Simulation summary

When CaZnGe2O6 (R-3, No. 148) is calculated with r²SCAN, the elastic constant C33 is 181.8 GPa, the elastic constant C44 is 32.29 GPa, the Poisson's ratio (Hill average) is 0.284, the longitudinal speed of sound in a polycrystal is 6.641 km/s, the transverse speed of sound in a polycrystal is 3.649 km/s and the elastic Debye temperature is 523.8 K.